compound; system; method; result
third intermediate in the aqueous oxidation of the Al-P bond of Al(OH)2(H2O)-PH2 (a cluster model of AlP) by H2O2; "3 further explicit waters, etchant at 1 mol/L, multistep oxidation; at this point: with the bond whole and a new group other than water on the metal"; B3LYP-D4/C-PCM; Al-P bond distance (bond to the leaving group) 2.808 Å
first intermediate in the cleavage of the Al–P bond of the AlP cluster model Al(OH)2(H2O)-PH2 by HBr in aqueous solution; "3 further explicit waters, etchant at 1 mol/L, its parts already together, a path on which the metal first binds the new group; at this point: with the bond whole and no new group other than water on the metal"; B3LYP-D4/C-PCM; Al-P bond distance (bond to the leaving group) 2.847 Å
first activated complex in the rupture of the Al-P bond of the AlP model cluster AlCl2(H2O)-PH2 by H2O in aqueous medium; "3 further explicit waters, in pure water, hydrolysis; at this point: H transfer"; B3LYP-D4/C-PCM; "Al-P bond distance (bond to the leaving group) 2.377 Å; imaginary-mode frequency νi (magnitude) 1137 cm⁻¹"